DFT results

When a single Ti atom adsorbed at an A-type, square-microfaceted step of Ru(0001) is calculated with r2SCAN+rVV10 (remark: this method missed its lab check on barriers; the slab's magnetism may be an artefact), the migration barrier on the upper terrace, by hopping is 0.348 eV, the E$_{a}$ for hopping along the step foot is 0.647 eV, the barrier for adatom descent by rolling over the step edge, from the upper-edge site is 0.633 eV, the Ehrlich-Schwoebel (ES) barrier, hopping mechanism, as descent saddle minus terrace saddle is 0.728 eV, the activation energy for step descent via the exchange mechanism, starting at the upper edge is 0.333 eV and the Schwoebel barrier for exchange at the step edge (descent saddle less terrace saddle) is 0.428 eV.
We ran transition-state theory on r2SCAN+rVV10 on HfCl4 adsorbed on a full inhibitor layer of butanethiol (bound by BuSH + OH* → C4H9S* + H2O; 3.1 per nm²) on amorphous Ta$_{2}$O$_{5}$ surface bearing 4.7 OH groups per nm² (1.27 nm² supercell) (remark: not checked against measurements; one patch of a glass that a learned potential made; the slab has a lower form; with estimated vibrations) and found that its Arrhenius activation energy of molecular desorption at 250 °C is 1.54 eV, its log10(ν$_{des}$ / s⁻¹) for desorption of the intact molecule at 250 °C is 17.5, its log10[k$_{des}$,mol (s⁻¹)] at 150 °C is -0.9, its log10[k$_{des}$,mol (s⁻¹)] at 250 °C is 2.7 and its log10[k$_{des}$,mol (s⁻¹)] at 350 °C is 5.0.